Calculated properties

α-cristobalite SiO2(101) slab bearing 4.9 single silanols (≡Si-OH) per square nanometer of surface, gain peak (mostly the scissor of NH2 bonded to Hf) in the infrared difference spectrum (after less before, reacting groups only, field normal to the surface, 20 cm-1 line width) of the step O-HfBr3* + NH3 → O-HfBr2(NH2)* + HBr (earlier: HfBr4 binds at O-H and loses Br as HBr), simulation cell of 1.6 nm² by r2SCAN+rVV10 (remark: not checked against measurements; the product may have lower forms) → integrated absorption intensity A gained per cell, as for one IR line of equal height 7.0 km/mol
monoclinic HfO2, complex of a tungsten-on-hafnium substitution and a zirconium-on-hafnium substitution, charge +1, spin 1/2, about C1 symmetry, nucleus: O with 1 W at 1.91 Å and 2 Hf at 2.15 to 2.19 Å, 1.91 Å from the atom with the most spin by PBEsol on HSE06 geometries → ¹⁷O isotropic hyperfine coupling constant 3.55 MHz, anisotropic ¹⁷O hyperfine coupling constant b (A∥ = a + 2b) -5.51 MHz, ¹⁷O CQ 2.49 MHz, atomic spin population (Voronoi partitioning) 0.035 electrons